DFT results

Formula	Symmetry	Case	Method	Result
CoNi	I4₁/amd	Ir_Co, on 1 of 16 sublattice sites	r2SCAN	near-Fermi-level density of states (DOS, window half-width ≈ 0.4 eV) 0.831 states/eV per atom; spin polarisation near the Fermi level -65.26 %; net spin magnetic moment per cell 40.04 Bohr magnetons; largest atomic spin magnetic moment 2.003 Bohr magnetons
RuCu3Al6	P3m1	neutral Cu vacancy (site 3 of 3), 30-atom cell	HSE06	near-Fermi-level density of states (DOS, window half-width ≈ 0.4 eV) 0.197 states/eV per atom
P₂Pd₄Y	P4₂/mnm	Pd_P×, 28-atom supercell	r2SCAN	near-Fermi-level density of states (DOS, window half-width ≈ 0.4 eV) 0.546 states/eV per atom
Cr3Si-type Nb₃Pt	-	-	MS-PBEl	near-Fermi-level density of states (DOS, window half-width ≈ 0.4 eV) 1.063 states/eV per atom
S₂Se₂SnV	P3̄m1	In_Sn, on 1 of 4 sublattice sites	mBEEF	near-Fermi-level density of states (DOS, window half-width ≈ 0.4 eV) 0.451 states/eV per atom; spin polarisation near the Fermi level 53.09 %; net spin magnetic moment per cell 3.393 Bohr magnetons; largest atomic spin magnetic moment 1.555 Bohr magnetons
Ni₉SbSn₂	P4/mmm	Pt_Ni (site 4 of 4), on 1 of 36 sublattice sites	r2SCAN	near-Fermi-level density of states (DOS, window half-width ≈ 0.4 eV) 0.595 states/eV per atom
C₂N₂Nb₃Ti	I4/mmm	Nᵢ×, 32-atom supercell	OFR2	near-Fermi-level density of states (DOS, window half-width ≈ 0.4 eV) 0.382 states/eV per atom
Ag₂Pd₂Zn	I4/mmm	-	PBEsol	near-Fermi-level density of states (DOS, window half-width ≈ 0.4 eV) 0.266 states/eV per atom; arithmetic mean of the Voigt and Reuss shear moduli 48.59 GPa; VRH Young's modulus 131.4 GPa; polycrystalline Poisson's ratio ν (Hill average) 0.352; isotropic aggregate VP 4.414 km/s; polycrystalline transverse sound velocity 2.110 km/s
PSSc₄Se₂	P2/m	I_S, on 1 of 4 sublattice sites	PBEsol	near-Fermi-level density of states (DOS, window half-width ≈ 0.4 eV) 0.479 states/eV per atom
Ag₅CaF₈	I4̄	Cu_Ag (4-fold site), on 1 of 10 sublattice sites	MGGAC	near-Fermi-level density of states (DOS, window half-width ≈ 0.4 eV) 0.253 states/eV per atom
rutile O₂V	-	-	PBEsol	near-Fermi-level density of states (DOS, window half-width ≈ 0.4 eV) 0.548 states/eV per atom; spin polarisation near the Fermi level 69.02 %; largest atomic spin magnetic moment 1.015 Bohr magnetons
AuFe₄Ta	F4̄3m	-	revTPSS	near-Fermi-level density of states (DOS, window half-width ≈ 0.4 eV) 0.853 states/eV per atom; spin polarisation near the Fermi level -27.80 %; largest atomic spin magnetic moment 1.919 Bohr magnetons
TiNbWCo9	Amm2	-	MS1	near-Fermi-level density of states (DOS, window half-width ≈ 0.4 eV) 0.614 states/eV per atom
As₃Ga₃Y₁₀	P6̄2m	-	SCAN+rVV10	near-Fermi-level density of states (DOS, window half-width ≈ 0.4 eV) 0.634 states/eV per atom
AlCo₃Ga₂	P4/mmm	Oᵢ×, 24-atom supercell	WC	near-Fermi-level density of states (DOS, window half-width ≈ 0.4 eV) 0.583 states/eV per atom
Ca₂In₇Rh₂Sn	Pmm2	middle dopant pair	HSE12s	near-Fermi-level density of states (DOS, window half-width ≈ 0.4 eV) 0.213 states/eV per atom